When Na4CoAuO5 (Cmcm) is calculated with r2SCAN+U, the hole mass (along c) is 3.9 m_e, the hole mass (along a) is 11 m_e and the hole mass (along b) is 39 m_e. When orthorhombic SrTeO3 (Pnma, No. 62) is calculated with r2SCAN, the hole mass (along a) is 0.95 m_e, the hole mass (along c) is 1.2 m_e and the hole mass (along b) is 4.8 m_e. When monoclinic CdCsPO4 (P2_1, No. 4) is calculated with r2SCAN, the hole mass (along b) is 1.9 m_e and the hole mass (along c) is 35 m_e. When Rb2Li2NpSe4 (C2/m) is calculated with r2SCAN+rVV10, the hole mass (along b) is 1.3 m_e, the hole mass (at 19° from a) is 3.1 m_e and the hole mass (at 19° from the normal to the ab plane) is 8.2 m_e. When monoclinic HgPbBaO2I2 (Cm, No. 8) is calculated with r2SCAN+rVV10, the hole mass (at 3° from c) is 0.79 m_e, the hole mass (along b) is 1.2 m_e and the hole mass (at 3° from the normal to the bc plane) is 6.3 m_e. When rhombohedral Mn2Pr3Sb3O14 (R-3m, No. 166) is calculated with r2SCAN+U, the hole mass (in the ab plane) is 13 m_e and the hole mass (along c) is 4.7 m_e. We ran r2SCAN on monoclinic MgAgGe2O6 (C2/c, No. 15) and found that its hole mass (at 18° from the normal to the bc plane) is 3.4 m_e, its hole mass (along b) is 7.6 m_e and its hole mass (at 18° from c) is 29 m_e. We ran r2SCAN+U on monoclinic Mn3Mg2O8 (C2/m, No. 12) and found that its hole mass (along b) is 4.2 m_e, its hole mass (at 9° from the normal to the bc plane) is 5.6 m_e and its hole mass (at 9° from c) is 12 m_e. We ran r2SCAN on hexagonal RuHgSrO5 (P6_3/m, No. 176) and found that its hole mass (along c) is 46 m_e. When monoclinic CeLi2Cs2Se4 (C2/m, No. 12) is calculated with r2SCAN+rVV10, the hole mass (along a) is 0.85 m_e, the hole mass (along b) is 1.6 m_e and the hole mass (normal to the ab plane) is 2.1 m_e. We ran r2SCAN+rVV10 on ferrielectric InCuP2S6 and found that its hole mass (along a) is 0.69 m_e, its hole mass (along b) is 0.77 m_e and its hole mass (normal to the ab plane) is 33 m_e. We ran r2SCAN+rVV10 on tetragonal InAgI4 (I-4, No. 82) and found that its hole mass (in the ab plane) is 1.3 m_e and its hole mass (along c) is 1.4 m_e. When monoclinic C4H9NO2 (C2/c, No. 15) is calculated with r2SCAN+rVV10, the hole mass (normal to the ab plane) is 1.9 m_e, the hole mass (along a) is 15 m_e and the hole mass (along b) is 17 m_e. We ran r2SCAN+U on orthorhombic NiCuF4 (Cmmm, No. 65) and found that its hole mass (along c) is 2.0 m_e and its hole mass (along b) is 7.8 m_e. We ran r2SCAN on orthorhombic HfCaO3 (Cmcm, No. 63) and found that its hole mass (along a) is 0.80 m_e, its hole mass (along b) is 1.8 m_e and its hole mass (along c) is 2.9 m_e. We ran r2SCAN+rVV10 on monoclinic C4H4N8O2 (P2_1/c, No. 14) and found that its hole mass (at 14° from a) is 1.8 m_e, its hole mass (along b) is 4.0 m_e and its hole mass (at 14° from the normal to the ab plane) is 9.8 m_e. When orthorhombic Y3SbS6 (Cmc2_1, No. 36) is calculated with r2SCAN, the hole mass (along c) is 1.2 m_e, the hole mass (along b) is 2.5 m_e and the hole mass (along a) is 3.2 m_e. When orthorhombic AlY4SbS9 (Aea2, No. 41) is calculated with r2SCAN, the hole mass (along b) is 3.1 m_e, the hole mass (along a) is 3.5 m_e and the hole mass (along c) is 12 m_e. When monoclinic SnGa3LaS7 (P2_1/c, No. 14) is calculated with r2SCAN, the hole mass (along a) is 3.8 m_e, the hole mass (along b) is 5.6 m_e and the hole mass (normal to the ab plane) is 7.5 m_e. When BaC2 (C2/c) is calculated with r2SCAN, the hole mass (along b) is 2.8 m_e, the hole mass (at 3° from a) is 3.4 m_e and the hole mass (at 3° from the normal to the ab plane) is 4.9 m_e. When rhombohedral SrK4Br6 (R-3c, No. 167) is calculated with r2SCAN+rVV10, the hole mass (in the ab plane) is 5.2 m_e and the hole mass (along c) is 30 m_e. When K2PbGeO4 (Pmn21) is calculated with r2SCAN, the hole mass (along a) is 0.37 m_e, the hole mass (along b) is 10 m_e and the hole mass (along c) is 18 m_e. We ran r2SCAN on KLi2Sb3S6 (C2/m) and found that its hole mass (along b) is 0.38 m_e, its hole mass (at 3° from the normal to the ab plane) is 2.5 m_e and its hole mass (at 3° from a) is 8.1 m_e. We ran r2SCAN+rVV10 on triclinic C10H14CdN8O2 (P-1, No. 2) and found that its hole mass (at 23° from [01−1]) is 4.4 m_e, its hole mass (at 22° from [101]) is 5.8 m_e and its hole mass (at 3° from [1−1−1]) is 20 m_e. When Na2AlRh2O6 (C2/m) is calculated with r2SCAN, the hole mass (at 8° from the normal to the bc plane) is 14 m_e, the hole mass (along b) is 16 m_e and the hole mass (at 8° from c) is 44 m_e. When monoclinic CuP4Se3Cl (P2_1/c, No. 14) is calculated with r2SCAN+rVV10, the hole mass (along b) is 1.7 m_e, the hole mass (at 2° from the normal to the bc plane) is 2.8 m_e and the hole mass (at 2° from c) is 3.9 m_e. When ThSn2O6 (C2/m) is calculated with r2SCAN, the hole mass (along b) is 3.1 m_e, the hole mass (at 16° from the normal to the bc plane) is 5.2 m_e and the hole mass (at 16° from c) is 12 m_e. We ran r2SCAN+rVV10 on monoclinic Np2UNa2S6 (C2/m, No. 12) and found that its hole mass (along b) is 0.91 m_e, its hole mass (along a) is 0.94 m_e and its hole mass (normal to the ab plane) is 19 m_e. We ran r2SCAN+rVV10 on monoclinic C7H6N2O3 (P2_1/c, No. 14) and found that its hole mass (along a) is 2.0 m_e, its hole mass (along b) is 13 m_e and its hole mass (normal to the ab plane) is 16 m_e. We ran r2SCAN+U on triclinic Co2As2O7 (P1, No. 1) and found that its hole mass (at 9° from [011]) is 26 m_e. We ran r2SCAN+rVV10 on Cu2SnCl6 (R-3) and found that its hole mass (in the ab plane) is 3.2 m_e and its hole mass (along c) is 42 m_e. When monoclinic Mg5AgO6 (C2/m, No. 12) is calculated with r2SCAN, the hole mass (along b) is 5.9 m_e, the hole mass (at 6° from c) is 8.0 m_e and the hole mass (at 6° from the normal to the bc plane) is 9.5 m_e.